Computed values

Formula, Space group, System, Functional, Remark, Work function [eV]
ScAuAg, I4mm, "(110) surface, 5.0 Å film", TM, -, 4.00
Mg5Y, P4/mmm, "(101) surface, 13.3 Å film", hybrid DFT (HSE06), -, 3.52
AgSb2Te4, R-3m, "nanosheet, 2 layers", TM, -, 4.78
ZrSnS2Te2, Pm, "nanosheet, 1 layer", HSEsol, doubtful, 5.65
(1 1 0) MgAu7Al2 surface, I4/mmm, 8.5 Å film, DFT (PBEsol), -, 4.66
Mn2Fe3Co2, -, "(110)-cut slab, about 11 Å thick (on the ordered crystal's own axes)", hybrid DFT (HSE06), doubtful, 4.34
MnCoSn4, -, "(100)-cut slab, about 10 Å thick, with Al for the outermost Sn", DFT (r2SCAN), doubtful, 4.12
Au2Cu3Al2, -, "(001)-cut slab, about 13 Å thick (on the ordered crystal's own axes)", HISS, -, 4.27
(11-20) BaOsF6 surface, R-3, 3.7 Å film, AM05, -, 4.53
Pt5In, Cmmm, "(010) surface, 17.9 Å film", r2SCAN+D3(BJ)+SOC, -, 5.54
Sc3CuAl2, P4/mmm, "(101) surface, 15.3 Å film", hybrid DFT (HSE06), -, 3.70
(0 1 0) MnFe2Ga surface, Immm, 10.0 Å film, DFT (r2SCAN), -, 4.33